DFT results

| compound | symmetry | method | result |
|---|---|---|---|
| Cu4Al | I4/m, tetragonal | DFT (r2SCAN) | nearest neighbours (Cu–Cu) 2.55 Å; nearest neighbours (Cu–Al) 2.56 Å |
| Mn5Rh6Ga | Immm, orthorhombic | DFT (r2SCAN) | nearest neighbours (Rh–Ga) 2.59 Å; nearest neighbours (Mn–Rh) 2.61 Å |
| Hf5Ti5Ge6 | Amm2 | DFT (r2SCAN) | nearest neighbours (Ti–Ge) 2.64 Å; nearest neighbours (Ti–Ti) 2.65 Å; nearest neighbours (Hf–Ge) 2.69 Å |
| Pu4PI5 | C2/m, monoclinic | r²SCAN+U | nearest neighbours (Pu–P) 2.86 Å; nearest neighbours (Pu–I) 3.19 Å |
| CaPtBi | F-43m, cubic | r²SCAN+rVV10 | nearest neighbours (Ca–Pt) 2.91 Å; nearest neighbours (Pt–Bi) 2.91 Å |
| C8H8BrN3O2S | P-1, triclinic | r²SCAN+rVV10 | nearest neighbours (C–S) 1.71 Å; nearest neighbours (C–Br) 1.90 Å |
| TaNi7As2 | I4/mmm, tetragonal | DFT (r2SCAN) | nearest neighbours (Ni–As) 2.34 Å; nearest neighbours (Ni–Ni) 2.56 Å; nearest neighbours (Ta–Ni) 2.56 Å |
| V3SeCl7 | Cm, monoclinic | r²SCAN+U+rVV10 | nearest neighbours (V–Cl) 2.37 Å; nearest neighbours (V–Se) 2.46 Å |
| TlCu(SeO4)(OH) | P21/m, monoclinic | r²SCAN+U | nearest neighbours (H–O) 0.97 Å; nearest neighbours (Se–O) 1.63 Å; nearest neighbours (Cu–O) 1.92 Å; nearest neighbours (Tl–O) 2.64 Å |
| K5BiCl8 | I-4, tetragonal | r²SCAN+rVV10 | nearest neighbours (Bi–Cl) 2.81 Å; nearest neighbours (K–Cl) 3.05 Å |
| Y4CoIn | F-43m, cubic | DFT (r2SCAN) | nearest neighbours (Y–Co) 2.78 Å; nearest neighbours (In–In) 3.17 Å; nearest neighbours (Y–In) 3.23 Å |
| SrCaI2Br2 | C2/m | r²SCAN+rVV10 | nearest neighbours (Ca–Br) 2.90 Å; nearest neighbours (Sr–Br) 3.05 Å; nearest neighbours (Ca–I) 3.13 Å |
| FeRhIrPd | P4mm, tetragonal | DFT (r2SCAN) | nearest neighbours (Fe–Ir) 2.59 Å; nearest neighbours (Fe–Pd) 2.66 Å; nearest neighbours (Rh–Ir) 2.69 Å |
| Sr4Ce3PaN8 | R-3m, rhombohedral | DFT (r2SCAN) | nearest neighbours (Pa–N) 2.36 Å; nearest neighbours (Ce–N) 2.44 Å; nearest neighbours (Sr–N) 2.71 Å |
| magnesium indium sulfide | R-3m, rhombohedral | r²SCAN+rVV10 | nearest neighbours (In–S) 2.38 Å; nearest neighbours (Mg–S) 2.59 Å |
| Ti8Pt7Al15 | Imm2, orthorhombic | DFT (r2SCAN) | nearest neighbours (Pt–Al) 2.51 Å; nearest neighbours (Ti–Pt) 2.58 Å; nearest neighbours (Ti–Al) 2.60 Å |
| guanine (C5H5N5O) | P21/c | r²SCAN+rVV10 | nearest neighbours (H–N) 1.02 Å; nearest neighbours (C–H) 1.08 Å; nearest neighbours (C–O) 1.25 Å; nearest neighbours (C–N) 1.33 Å |
| C8H7BaNO5 | P-1, triclinic | r²SCAN+rVV10 | nearest neighbours (O–H) 0.98 Å; nearest neighbours (N–H) 1.02 Å; nearest neighbours (C–H) 1.08 Å; nearest neighbours (C–O) 1.25 Å; nearest neighbours (C–C) 1.39 Å; nearest neighbours (C–N) 1.39 Å |
| Zr4Pd2N | Fd-3m, cubic | DFT (r2SCAN) | nearest neighbours (Zr–N) 2.32 Å; nearest neighbours (Zr–Pd) 2.76 Å |
| RbEu3F10 | Fm-3m, cubic | DFT (r2SCAN) | nearest neighbours (Eu–F) 2.26 Å; nearest neighbours (Rb–F) 2.84 Å |
| CsRbBeI4 | P21/m, monoclinic | r²SCAN+rVV10 | nearest neighbours (Be–I) 2.41 Å; nearest neighbours (Rb–I) 3.59 Å; nearest neighbours (Cs–I) 3.85 Å |
| rhombohedral polonium | - | r²SCAN+rVV10 | nearest neighbours (Po–Po) 3.32 Å |
| KLiHgBr4 | P21/m, monoclinic | r²SCAN+rVV10 | nearest neighbours (Li–Br) 2.47 Å; nearest neighbours (Hg–Br) 2.55 Å; nearest neighbours (K–Br) 3.31 Å |
| La5Ga2 | C2/c, monoclinic | DFT (r2SCAN) | nearest neighbours (La–Ga) 3.11 Å |